Calculated properties

At the HSE06 ΔSCF on r2SCAN+rVV10 geometries level, a Cl atom (in Cl3Ti; bonded to Ti, and to Al of the surface; Cl-Ti 2.55 Å, Cl-surface Al 2.26 Å) of the adsorbed product of the step TiCl4 → TiCl3* + Cl* on bare (10-10) face of AlN (surface coverage 1.08 nm⁻²) (remark: its lab check passed, but had no case like this; the product may have lower forms) shows a Cl 2p3/2 core ionization energy (relative to the vacuum level of the surface with no adsorbate, calibrated using one experimental peak) of 204.09 eV.
According to HSE06 ΔSCF on r2SCAN+rVV10 geometries, a Cl atom (in BCl2; bonded to B; accepting an H bond from O; one of 2 alike) of the adsorbed product of the step O-H* + BCl3 → O-BCl2* + HCl on hydroxylated wurtzite ZnO(10-10), with 3.0 terminal OH, 3.0 bridging OH and 3.0 H2O per nm² (coverage 0.75 per nm²) (remark: its lab check passed, but had no case like this; the product may have lower forms) has a Cl 2p3/2 core ionization energy (relative to the vacuum level of the surface with no adsorbate, calibrated using one experimental peak) of 203.75 eV.
At the HSE06 ΔSCF on r2SCAN+rVV10 geometries level, a Cl atom (bonded to W; accepting an H bond from O) of intact adsorbed WOCl4 on hydroxylated α-Al2O3(0001) surface with 15.3 bridging OH groups per nm² (surface coverage 0.73 nm⁻²) (remark: its lab check passed, but had no case like this; a bond of the surface opens) shows a Cl 2p3/2 core ionization energy (relative to the vacuum level of the surface with no adsorbate, calibrated using one experimental peak) of 202.52 eV.